Computed values

When Zn at the Σ13 (431)[-111] symmetric tilt grain boundary in fcc Cu (one solute atom per 0.98 nm²) is calculated with r²SCAN (remark: not checked against measurements), the E$_{seg}$^FS (substitutional site in bulk Cu → as-cleaved surface site, negative = bound) is -0.25 eV.